| compound | case | method | remark | conduction band minimum below the vacuum level [eV] |
|---|---|---|---|---|
| Ge₂SeTe | 2D sheet, under an in-plane biaxial strain of +2% | LDA | - | 4.0 |
| WSeTe | 2D sheet | HSE06 | doubtful | 3.1 |
| diantimony trisulfide | 2D sheet, under an in-plane biaxial strain of +0.8% | PBE | - | 4.5 |
| arsenic | 2D sheet, +3% in-plane uniaxial strain perpendicular to the shortest lattice vector | HSE06 | - | 3.6 |
| SnSSe | sheet | PBE | doubtful | 5.1 |
| ZrSnS₄ | 2D sheet | revPBE | - | 6.2 |
| GeSc₂Se₂Te₂ | 2D sheet | r2SCAN | doubtful | 5.9 |
| MoTe4Br | sheet, +2% uniaxial strain in its plane, at right angles to a shortest lattice vector, other dimensions held | HSE06@PBE | - | 3.7 |
| PbZnTe₂ | 2D sheet | AM05 | doubtful | 4.1 |
| BiSbSe2Te | sheet, +1% uniaxial strain along a shortest lattice vector | PBE+D3(BJ) | - | 4.7 |
| Mo₂SeTe₃ | 2D sheet, uniaxial ε = +1% along the shortest lattice translation | PBEsol | doubtful | 4.0 |
| WMoS₄ | 2D sheet, lattice parameters set to WMoSe₄ values | HSE03 | - | 4.6 |
| As₃In₂GaSe₆Te₃ | 2D sheet, lattice parameters set to Sb₃In₂GaSe₆Te₃ values | PBE | doubtful | 4.1 |
| H₂CdO₂ | 2D sheet | PBEsol+SOC | - | 2.1 |
| ZrTiS₆ | 2D sheet, under an in-plane biaxial strain of +1.5% | PBE | doubtful | 5.1 |
| In₃GaSe₃S | 2D sheet, under an in-plane biaxial strain of -0.75% | LDA | doubtful | 4.8 |
| Hf₄ZrS₁₀ | 2D sheet, +3% in-plane uniaxial strain perpendicular to the shortest lattice vector | HSE06@PBE | - | 4.7 |
| BiSbSeTe₂ | 2D sheet | LDA | doubtful | 4.8 |
| ZrPtS2Se2 | sheet, +3% uniaxial strain along a shortest lattice vector | MS2 | doubtful | 5.2 |
| platinum ditelluride | 2D sheet | PBEsol | - | 4.1 |
| Sb2Se3 | sheet, on the lattice of Sb2S3 | PW91 | - | 4.1 |
| HAlO2 | sheet, +1.2% uniaxial strain in its plane, at right angles to a shortest lattice vector | revPBE | - | 1.1 |
| GaSe | sheet, on the lattice of GaTe | MS2 | - | 5.0 |
| diantimony tritelluride | 2D sheet, under an in-plane biaxial strain of +1.5% | r²SCAN+D3(BJ) | - | 4.3 |